First-principles data

Calculations on trigonal H<sub>2</sub>Hf<sub>4</sub>N<sub>5</sub> (P-3m1, trigonal) with DFT-PBEsol yield an average volume per atom of 10.5 Å³/atom.

Calculations on trigonal Rh<sub>2</sub>Te<sub>6</sub>Ti (P-31m, trigonal) with r²SCAN+D4 yield a magnetization M of 0.00 μ_B/atom.

Calculations on SrLaAlGeO₆ (R3) with an optimally tuned hybrid (PBE-based) yield a tuned amount of Fock exchange in the short range of 27.7 % and a Wannier function spread (tuning orbital) of 1.14 Å².

With r²SCAN+rVV10, we obtain for the (001) surface of KNiVS4 (P42/mnm) (no spin) a valence band maximum below the vacuum level of 4.05 eV.

Calculations on the (021) surface of ZnTa3S6 (P21/m) with DFT-PBEsol yield a vacuum work function of 5.01 eV.

Experiment gives Na3PO4 (P-421c) a formation enthalpy of -1917.4 kJ/mol (298 K). With DFT-r2SCAN, we obtain for cubic trisodium phosphate (P-43n, cubic) a formation enthalpy of -2.33 eV/atom.

Calculations on InAlS2 (I4/mcm) with DFT-HSE06 yield a calculated E<sub>g</sub>^dir of 0.61 eV.

With DFT-r2SCAN, we obtain for monoclinic Cr<sub>4</sub>La<sub>3</sub>O<sub>12</sub>Sr (Cm, monoclinic) a ρ<sub>calc</sub> of 6.51 g cm⁻³, a formation energy with respect to competing phases of 0 meV per atom, a crystal binding energy relative to isolated atoms of 6.15 eV/atom and a density of states at the Fermi level of 0.26 per eV per atom.

Calculations on tetragonal Ba<sub>2</sub>BiI<sub>2</sub>K (P4/mmm, tetragonal) with r²SCAN+rVV10 yield a calculated E<sub>gap</sub> of 0.38 eV.

With G₀W₀@r²SCAN, we obtain for LaAcO2(O2) (C2/m) a calculated G0W0 band gap of 5.96 eV.

With r²SCAN+rVV10, we obtain for stannite Ag<sub>2</sub>CdGeSe<sub>4</sub> a magnetization M of 0.00 μ_B/atom.

With DFT-r2SCAN, we obtain for cubic F<sub>3</sub>HgK (Pm-3m, cubic) a ρ<sub>calc</sub> of 5.34 g cm⁻³, a formation energy with respect to competing phases of 57 meV per atom and a crystal binding energy relative to isolated atoms of 2.91 eV/atom.

With DFT-r2SCAN, we obtain for rhombohedral MgO<sub>3</sub>Pb (R-3, rhombohedral) an average volume per atom of 12.2 Å³/atom.

Calculations on tetragonal Al<sub>4</sub>La (I4/mmm, tetragonal) with DFT-r2SCAN yield a bulk modulus of 73 GPa.

With DFT-PBEsol, we obtain for trigonal B<sub>34</sub>BiHgSc<sub>7</sub>Zr<sub>11</sub> (P3m1, trigonal) an area-weighted mean surface energy from the Wulff construction of 0.89 J m⁻², a fraction of the Wulff shape covered by the predominant {hkl} family of 82 %, a flatness of the equilibrium crystal habit of 8.62 and an elongation of the Wulff shape of 1.

Calculations on orthorhombic B<sub>4</sub>InMoNb<sub>3</sub> (Immm, orthorhombic) with r²SCAN+rVV10 yield a formation enthalpy of -0.66 eV/atom.

With DFT-r2SCAN, we obtain for triclinic Cu<sub>29</sub>Se<sub>16</sub> (P-1, triclinic) a rigidity modulus of 11 GPa and a modulus of elasticity in tension of 30 GPa.

Calculations on monoclinic Be<sub>2</sub>Se<sub>3</sub>TeZn<sub>2</sub> (Pc, monoclinic) with DFT-r2SCAN yield a formation enthalpy of -0.77 eV/atom.

Calculations on tetragonal Al<sub>8</sub>CsNi<sub>14</sub>P<sub>2</sub> (P4/mmm, tetragonal) with DFT-r2SCAN yield a ρ<sub>calc</sub> of 6.09 g cm⁻³, a formation energy with respect to competing phases of 37 meV per atom, a crystal binding energy relative to isolated atoms of 4.62 eV/atom and a density of states at the Fermi level of 0.45 per eV per atom.

With r²SCAN+rVV10, we obtain for rhombohedral F<sub>2</sub>Nb<sub>5</sub>S<sub>8</sub> (R3m, rhombohedral) an exfoliation energy of 8.9 meV/Å².

Calculations on rhombohedral CdSSeZn (R3m, rhombohedral) with DFT-r2SCAN yield a magnetization M of 0.00 μ_B/atom.

With PET-MAD, on structures that it relaxed and DFT didn't, we obtain for an AlHf<sub>2</sub>N MAX phase(0001) slab (remark: on the Al side of (0001), next to Al) a H<sub>2</sub>O dissociation final-state energy E<sub>FS</sub> (adjacent fragments, ML potential energies and geometries) of -1.42 eV.

Calculations on hexagonal Co<sub>3</sub>MnTa<sub>2</sub> (P6<sub>3</sub>/mmc, hexagonal) with DFT-r2SCAN yield a ρ<sub>calc</sub> of 12.65 g cm⁻³, a crystal binding energy relative to isolated atoms of 5.68 eV/atom and a density of states at the Fermi level of 1.157 per eV per atom.

Calculations on tetragonal Au<sub>2</sub>Co<sub>3</sub>Ta<sub>4</sub> (I4/mmm, tetragonal) with DFT-r2SCAN yield an energy of the FM state above the lowest magnetic order (collinear or noncollinear) of 0.0 meV per magnetic atom.

Calculations on cubic CaH<sub>4</sub>MgNi (P2<sub>1</sub>3, cubic) with DFT-r2SCAN yield a formation enthalpy of -0.48 eV/atom.

With r²SCAN+rVV10, we obtain for triclinic CaLu<sub>2</sub>S<sub>5</sub>SeZr (P1, triclinic) a magnetization M of 0.00 μ_B/atom.

With DFT-r2SCAN, we obtain for cubic Ag<sub>3</sub>KSe<sub>2</sub> (Fd-3m, cubic) a magnetization M of 0.00 μ_B/atom.

Calculations on triclinic F<sub>8</sub>NiSn (P-1, triclinic) with DFT-HSE06 yield a calculated E<sub>gap</sub> of 2.76 eV.

Calculations on a trigonal OReTc<sub>3</sub>(0001) slab (P-3m1, trigonal) with DFT-r2SCAN yield a vacuum work function of 6.90 eV.

Calculations on monoclinic Cu<sub>3</sub>LiMgS<sub>7</sub>Si<sub>2</sub> (Cc, monoclinic) with DFT-r2SCAN yield a bulk modulus of 68 GPa.

Calculations on orthorhombic AlBa<sub>3</sub>H<sub>2</sub>NO<sub>3</sub> (Pnma, orthorhombic) with r²SCAN+rVV10 yield a ρ<sub>calc</sub> of 5.18 g cm⁻³, a formation energy with respect to competing phases of 38 meV per atom and a crystal binding energy relative to isolated atoms of 4.96 eV/atom.

Calculations on triclinic F<sub>2</sub>La<sub>2</sub>LiLuO<sub>8</sub>Si<sub>2</sub> (P-1, triclinic) with DFT-r2SCAN yield an average volume per atom of 13.0 Å³/atom.